Simulation summary

Task: estimate the hybrid DFT (HSE06) result for the (10-10) surface of Sc4IrCu2Al in R-3m (6.6 Å film).
Answer: WF 3.51 eV

Q: What does DFT-PBEsol give for a (100) slab of Zr2AlSi2 (zirconium aluminum silicide) in No. 71 (7.7 Å film)?
A: The WF is 4.23 eV.

Task: estimate the r²SCAN+rVV10 result for a (110) slab of NbCoCuIn intermetallic in No. 216 (8.7 Å film).
Answer: WF 4.54 eV

Q: What does DFT-PBEsol give for the (0001) surface of Ir2Pt in P-3m1 (20.0 Å film)?
A: The WF is 5.74 eV.

Task: estimate the r²SCAN+SOC result for a (010) slab of Sn5BiSe6 (tin bismuth selenide) in No. 12 (12.4 Å film).
Answer: WF 3.90 eV

Task: estimate the r²SCAN+SOC result for a (0001) slab of RuRh intermetallic in No. 164 (17.1 Å film).
Answer: WF 5.05 eV

Q: What does HSE12s give for a (100) slab of LaAg2Zn2 intermetallic in No. 139 (4.3 Å film)?
A: The WF is 3.65 eV.

Task: estimate the DFT-PBEsol result for a (11-20) slab of Na2TaVSe4 (sodium tantalum vanadium selenide) in No. 187 (6.9 Å film).
Answer: WF 3.75 eV

Task: estimate the hybrid DFT (HSE06) result for the (100) surface of IrPt3 in P4/nmm (4.1 Å film).
Answer: WF 5.05 eV

Task: estimate the vdW-DF-cx result for the (110) surface of MgSc2In in Pmmm (7.7 Å film).
Answer: WF 3.46 eV

Q: What does DFT-PBEsol give for a (10-10) slab of SrScPt2Ga2 intermetallic in No. 164 (11.4 Å film)?
A: The WF is 4.22 eV.

Task: estimate the DFT-PBEsol result for a (001) slab of TiMoSi (titanium molybdenum silicide) in No. 62 (8.0 Å film).
Answer: WF 4.56 eV